Simulation summary

* Zn4SeS3 (space group P-43m), Fe on Zn's site, an ordered alloy: hybrid DFT (HSE06) nearest-neighbor Fe-S distance (charge state +1) 2.30 Å, off-center distance of the Fe dopant, charge state +1 0.02 Å, nearest-neighbor Fe-S distance (charge state 0) 2.36 Å, off-center distance of the Fe dopant, charge state 0 0.04 Å